Computed values

K2SrPbSi2O7 in #143 was studied in r2SCAN, where its heat of formation equals -2.55 eV atom⁻¹. Within LDA, Hf4TiCr in #38 (remark: doubtful: it includes the strain energy of another functional's geometry) is found to have a heat of formation of 0.14 eV atom⁻¹. CoCu3Ni3 in #44 was studied in r2SCAN (remark: doubtful: it includes the strain energy of another functional's geometry), where its heat of formation equals 0.07 eV atom⁻¹. Within r2SCAN, LaRhPdSbAs in #129 is found to have a heat of formation of -1.08 eV atom⁻¹. Within PBEsol, ordered Co3Al2.5Ga1.5 in #6 (Pm site ordering, fraction of unlike pairs = 75%) is found to have a heat of formation of -0.44 eV atom⁻¹. Within optB86b-vdW, Cu3Pt2Ni in #156 (remark: doubtful: it includes the strain energy of another functional's geometry) is found to have a heat of formation of -0.03 eV atom⁻¹. C14H8Se2 in #14 was studied in HSE06+D3(BJ), where its heat of formation equals 0.08 eV atom⁻¹. Within PET-MAD-S 1.6 (machine-learned potential), TiRuAl in #38 is found to have a heat of formation of -0.49 eV atom⁻¹. Within SG4, Cs2CdPb in #63 is found to have a heat of formation of -0.11 eV atom⁻¹. Within HSE06, In2Al2NAs3 in #115 (remark: doubtful: it includes the strain energy of another functional's geometry) is found to have a heat of formation of -0.29 eV atom⁻¹. Within r2SCAN, Ga2Al5P7 in #160 is found to have a heat of formation of -0.68 eV atom⁻¹. Within PET-OMat-S (machine-learned potential), Sr8Sn3GeP8 in P1 is found to have a heat of formation of -0.81 eV atom⁻¹. Within WC, CoAl in P213 is found to have a heat of formation of -0.45 eV atom⁻¹. In experiments on CoAl (CsCl type, Pm-3m), the formation enthalpy is -26.4 kcal/mol. Within PBEsol, Ni3As2Te2 in #12 is found to have a heat of formation of -0.26 eV atom⁻¹. TiMo2TaSi4 in #25 was studied in AM05 (remark: doubtful: it includes the strain energy of another functional's geometry), where its heat of formation equals -0.42 eV atom⁻¹. Sc3RhGaAl2SnGe in #44 was studied in r2SCAN+rVV10 (remark: doubtful: it includes the strain energy of another functional's geometry), where its heat of formation equals -0.83 eV atom⁻¹. Within r2SCAN, ordered ZnPbAs0.5PSb0.5 in #1 is found to have a heat of formation of -0.06 eV atom⁻¹. Within SevenNet-0+D3(BJ) (machine-learned potential), Ag2InAsSe4 in #82 is found to have a heat of formation of -0.17 eV atom⁻¹. Ti2ZrMoC4 in C2/m was studied in optB88-vdW (remark: doubtful: it includes the strain energy of another functional's geometry), where its heat of formation equals -0.74 eV atom⁻¹. Within AM05, ordered RhIn0.25Al0.75 in #123 (remark: doubtful: it includes the strain energy of another functional's geometry) is found to have a heat of formation of -0.86 eV atom⁻¹. Within PBEsol, Mg4Mn3S6Se in #160 is found to have a heat of formation of -0.94 eV atom⁻¹. Ca3SnNb2O9 in #164 was studied in HSE06 (remark: doubtful: it includes the strain energy of another functional's geometry), where its heat of formation equals -2.51 eV atom⁻¹. WMo3CrC5 in #38 was studied in MS-PBEl (remark: doubtful: it includes the strain energy of another functional's geometry), where its heat of formation equals -0.01 eV atom⁻¹. Within PBEsol, SbNiO3 in #62 (remark: not the ground state; doubtful) is found to have a heat of formation of -1.05 eV atom⁻¹.